Simulation summary

- La6C2BiSb (Fm-3m): DFT-HSE06 K0 67 GPa
- AlCu2Hf (P63/mmc), (10-10)-oriented surface, 7.2 Å film: DFT-r2SCAN surface energy 2.42 J/m^2
- InSbTe2, Se substituting for Te (5-fold site) in a sheet, 1 in 16: DFT-PBEsol a 4.412 Å, unit cell dimension b 4.414 Å, out-of-plane distance between the outermost atoms 9.282 Å, doped-site bond distance d_avg, averaged over the 5 nearest neighbours 2.950 Å, change in the in-plane area per atom -0.480 %
- Zn5Pt6Zr (C2/m), neutral vacancy on the Zn sublattice (site 1 of 3), 36-atom cell: r2SCAN+SOC (remark: doubtful) D(E) averaged from about 0.4 eV below to about 0.4 eV above EF 0.250 states/eV per atom
- ordered Mg0.5Zn0.5TiPd2 (R-3m): DFT-r2SCAN a 4.407 Å, lattice constant c 21.63 Å
- Ni3Co5Ru2 (P3m1), Fe substituting for Co (next to 9 Co and 3 Ru), 20% Fe: HSEsol (remark: doubtful) net spin magnetisation per cell 14.28 μB
- ScBa2O4 (I4/mmm), (100)-oriented surface, 4.1 Å film: DFT-r2SCAN surface energy 0.76 J/m^2
- L10 IrTa, (110)-oriented surface, 10.1 Å film: DFT-PBEsol D(E) averaged from about 0.2 eV below to about 0.2 eV above EF 1.024 states/eV per atom
- tungsten digermanide (I4/mmm), (101)-oriented surface, 6.1 Å film: DFT-HSE06 work function φ 4.87 eV
- cubic HfFeF6, In substituting for Hf, 1 in 4: DFT-PBEsol D(E) averaged from about 0.4 eV below to about 0.4 eV above EF 0.402 states/eV per atom, DOS spin polarization near EF -100 %, net spin magnetisation per cell 17 μB, largest atomic spin magnetic moment 3.527 μB
- Rb2FeI4 (P21), Br substituting for I (site 1 of 4), 1 in 16: DFT-HSE06 calculated occupied-unoccupied gap 3.334 eV, net spin magnetisation per cell 16 μB, largest atomic spin magnetic moment 3.648 μB
- Ag4Ti (C2/m), Sc substituting for Ti, 1 in 6: HLE17 D(E) averaged from about 0.4 eV below to about 0.4 eV above EF 0.750 states/eV per atom
- TaSc2C2 (C2/c): HSEsol average volume per atom 14.2 Å3/atom
- CoZrHfSi2 (C2/m): r2SCAN+rVV10 D(E) averaged from about 0.2 eV below to about 0.2 eV above EF 0.631 states/eV per atom
- Cd2OSe (Pnma), (100)-oriented surface, 6.0 Å film: DFT-HSE06 valence band maximum below the vacuum level 5.45 eV
- mercuric cyanamide (P21/c), Zn substituting for Hg, 25% Zn: DFT (LDA) calculated largest eigenvalue gap in the neighborhood of the Fermi level 1.665 eV, calculated occupied-unoccupied gap 1.665 eV
- MoSSe, Sb substituting for Se in a sheet, 1 in 12: DFT-r2SCAN a 3.241 Å, unit cell dimension b 5.639 Å, out-of-plane distance between the outermost atoms 3.712 Å, doped-site bond distance d_avg, averaged over the 3 nearest neighbours 2.794 Å, change in the in-plane area per atom -0.011 %
- In2Te (C2/m), (100)-oriented surface, 12.9 Å film: DFT-PBEsol calculated Eg 0.00 eV
- Sn12ScLa3 (P4/mmm): BEEF-vdW D(E) averaged from about 0.4 eV below to about 0.4 eV above EF 0.598 states/eV per atom
- InBa3Se4Br (Fmmm), Cl substituting for Se, 1 in 16: HSE12s calculated largest eigenvalue gap in the neighborhood of the Fermi level 1.822 eV, calculated occupied-unoccupied gap 0.877 eV, net spin magnetisation per cell 1 μB, largest atomic spin magnetic moment 0.232 μB
- fergusonite terbium orthoniobate: DFT-HSE06 calculated Eg 3.84 eV
- Zr2TaSe4STe (Cm): rVV10 ΔHf -1.07 eV/atom
- rutile germanium oxide, W substituting for Ge, 1 in 16: DFT-r2SCAN a 4.427 Å, lattice constant c 2.898 Å, doped-site bond distance d_avg, averaged over the 6 nearest neighbours 1.987 Å, change in average atomic volume 1.720 %
- AlIr2TiY (I-4m2), (100)-oriented surface, 6.0 Å film: DFT-PBEsol D(E) averaged from about 0.2 eV below to about 0.2 eV above EF 0.584 states/eV per atom